First-principles data

crystal & case & theory & remark & result \\
\hline
defect complex of C_O and H near the interface of amorphous Al2O3 on amorphous InGaZn4O7 & 6.6 Å from interface 1 on the amorphous InGaZn4O7 side & r2SCAN & one site in one model; one charge is only metastable; the passivant doesn't stay bonded at the defect; includes a wider rearrangement of the stack; an unsure charge correction; its depth differs with its charge; the same calculation in HSE06 missed its lab check & (+5/+4) charge transition level above the VBM of amorphous InGaZn4O7 2.47 eV \\
defect complex of N_O and H near the interface of amorphous HfO2 on amorphous InGaZn4O7 & 2.7 Å from interface 1 on the amorphous InGaZn4O7 side & HSE06 & one site in one model; the glass itself may hold the carrier; the passivant doesn't stay bonded at the defect; includes a wider rearrangement of the stack; an unsure charge correction; its depth differs with its charge; this method missed its lab check & (+6/+5) charge transition level above the VBM of amorphous InGaZn4O7 0.54 eV; (+5/0) charge transition level above the VBM of amorphous InGaZn4O7 2.13 eV \\